Crystal  Space group  Case  Method  Remark  Result  lab value
BAl2As2Sb  Imm2  -  PBE+D3(BJ)  doubtful: it includes the strain energy of another functional's geometry  E_f -0.1 eV per atom  -
Si  R-3m  under -2.4% of biaxial strain in the (111) plane  PW91  -  theoretical largest energy gap near the Fermi level 0.354 eV; theoretical energy gap between occupied and unoccupied states 0.354 eV  unstrained Si (diamond-type): band gap 1.1 eV (indirect)
(110) B3 AlSb surface  -  film 4.4 angstroms in thickness  GGA-PBEsol  -  ionization energy 5.2 eV  ionisation energy 5.22 eV (single crystal, (110) face, 2e+17 carriers per cm³, 300 K, p-type, photoemission threshold)
NbMo3As4  Pm  under -1% of biaxial strain in the (001) plane (on the ordered crystal's own axes)  r2SCAN+rVV10  -  DOS near E_F (about ±0.4 eV) 0.529 states/eV per atom  -
ordered Mg0.5Zn0.5O  R3m  -  GGA-PBE  -  unit-cell parameter a 3.270 angstrom; unit-cell edge length c 15.91 angstrom; volumetric mass density 4.114 g/cc; average distance from each atom to its closest neighbor 1.991 angstrom; shortest interatomic contact 1.985 angstrom  -
(11-20) InAl2P2As surface  P3m1  film 10.0 angstroms in thickness  PBEsol+D3  -  theoretical smallest direct gap 1.146 eV  -
Si2GeSn  R3m  C substituting for Ge, 1 in 7  PET-OMAD-S (machine-learned potential)  -  substitutional energy 1.0 eV  -
(010) MnP-type PtSi surface  -  film 9.0 angstroms in thickness  DFT-LDA  -  surface energy per unit area 1.8 J/m2  -